Simulation summary

Task: estimate the RPBE//r2SCAN+rVV10 result for the reaction Si* + F* + Hdmae(g) → Si(dmae)* + HF(g) (dmae = 2-dimethylaminoethoxide) at a top Si atom (originally bonded to 3 N and 1 F) on β-Si3N4(0001) with 6.0 F and 6.0 NH per nm² (1.50 nm² cell) (remark: not checked against measurements).
Answer: reaction energy for uptake of the ligand 0.78 eV

Q: What does HSE06-D3(BJ)//r2SCAN+rVV10 with a ωB97M-V cluster correction give for the reaction Cl* + H* → HCl(g) (recombinative desorption) at the two atoms of one dimer (Si-Cl and Si-H) on otherwise hydrogen-terminated Ge(001) 2x1 surface whose outermost substrate layer is Si (2.56 nm² cell) (remark: not checked against measurements)?
A: The energy of reaction to the separated products is 3.10 eV.